First-principles data

Formula & Space group & Case & Theory & Result \\
\hline
Rb3VSeTe3 & R3m & - & HSE06 hybrid DFT & computed min. direct gap 1.607 eV; orientationally averaged effective hole mass (harmonic average) 0.872 mₑ \\
triclinic C$_6$H$_4$F$_4$I$_2$N$_2$ & #2 & - & HSE06+D3 & computed min. direct gap 4.632 eV \\
monoclinic Ba$_2$CN$_2$Cl$_2$ & #12 & using the Eu$_2$CN$_2$Cl$_2$ cell parameters & DD-r2SCANH & computed min. direct gap 6.301 eV \\
monoclinic Sr$_2$Hf$_2$ZrO$_8$ (strontium hafnium zirconium oxide) & #12 & using the Ba$_2$Hf$_2$ZrO$_8$ cell parameters & evGW0@PBEsol & computed min. direct gap 6.294 eV \\
rhombohedral Ba$_2$SrTa$_2$O$_8$ (barium strontium tantalum oxide) & #166 & - & GW (G0W0@r2SCAN) & computed min. direct gap 6.121 eV \\
cubic K$_3$TeF & #221 & - & GW (G0W0@LDA) & computed min. direct gap 3.899 eV \\
monoclinic C$_6$H$_6$ClNO & #4 & - & HISS+SOC & computed min. direct gap 5.220 eV \\
rhombohedral PbZn$_6$Te$_7$ (lead zinc telluride) & #160 & - & HSE06 hybrid DFT & computed min. direct gap 1.773 eV \\
monoclinic C$_6$H$_6$N$_2$O$_5$ & #14 & at 1 GPa & DD-r2SCANH & computed min. direct gap 6.201 eV \\
trigonal NaInHfF$_6$ (sodium indium hafnium fluoride) & #149 & - & DD-r2SCANH & computed min. direct gap 7.104 eV \\
Pb4SnSe2Te3 & Imm2 & +4.5% biaxial strain in the (010) plane & r2SCAN meta-GGA & computed min. direct gap 0.862 eV \\
monoclinic C$_9$H$_{14}$Cl$_6$N$_2$O$_4$ & #4 & - & Hartree-Fock & computed min. direct gap 13.66 eV \\
trigonal ordered In$_{0.5}$Al$_{0.5}$P$_{0.5}$Sb$_{0.5}$ & #156 & - & rSCAN & computed min. direct gap 0.400 eV \\
trigonal Sn$_2$GeSeTe$_2$ & #156 & -1% biaxial strain parallel to (0001) & r2SCAN meta-GGA & computed min. direct gap 0.516 eV \\
tetragonal NaCa$_2$GaO$_4$ (sodium calcium gallium oxide) & #121 & - & HSE06 hybrid DFT & computed min. direct gap 4.844 eV \\
rhombohedral Zn$_2$LaBiO$_6$ (zinc lanthanum bismuth oxide) & #148 & applied [11-20]–[1-100] shear of +3.6% & N12 & computed min. direct gap 2.043 eV \\